Formula, Case, Theory, Remark, ΔE_ads for the molecularly adsorbed state (negative = stable) [eV]
a-Al₂O₃ (7.2 OH/nm²), "HfI4 adsorbed, 1.11 nm² cell", optB88-vdW//r2SCAN+rVV10, not checked against measurements; includes a surface proton's move; one patch of a glass that a learned potential made; the slab has a lower form, -2.19
clean Co(0001) surface, "MoO2Cl2 adsorbed on a full inhibitor layer of (dimethylamino)trimethylsilane (bound by SiMe3(NMe2) → SiC5H14N* + ½ H2; 2.0 per nm²), 1.47 nm² cell", optB88-vdW//r2SCAN+rVV10, not checked against measurements, -2.49
bare W(110), "(cyclopentadienyl)tris(dimethylamido)hafnium adsorbed on a full inhibitor layer of benzotriazole (bound by benzotriazole → C6H5N3*; 2.0 per nm²), 1.48 nm² cell", r2SCAN+rVV10, "not checked against measurements; the adsorbed precursor has a lower state, perhaps behind a barrier", -1.25
clean Mo(110) surface, "triethylaluminium adsorbed, 1.12 nm² cell", RPBE//r2SCAN+rVV10, not checked against measurements, -0.45